1. a-InGaZnO4 at a low density of 5.24 g/cm³, O atom (bonded to 3 Zn; 2.98 Å from the defect) at an O vacancy holding one H (charge -1; as H on metal; the missing O was bonded to 1 In, 1 Ga and 1 Zn; nearest metals Ga at 1.5 Å, Zn at 1.7 Å, In at 2.3 Å, Zn at 3.0 Å and Zn at 3.3 Å): LAK on r²SCAN geometries (remark: such values missed their lab check; a learned potential made the glass; it may ionize in a larger cell; metals trap two of the electrons, and in HSE06 such forms are almost never as stable as charge +1; the sign means little, as η is near 1) C_Q(¹⁷O) -2.86 MHz
2. amorphous gallium zinc oxide with an atomic Ga:Zn ratio of 1:1, O atom (bonded to 3 Ga; 2.90 Å from the defect) at an O vacancy (charge +2; the missing O was bonded to 2 Ga and 1 Zn; nearest metals Zn at 2.0 Å, Ga at 2.2 Å, Ga at 2.9 Å, Zn at 3.3 Å and Ga at 3.5 Å): LAK on r²SCAN geometries (remark: such values missed their lab check; a learned potential made the glass) C_Q(¹⁷O) 5.80 MHz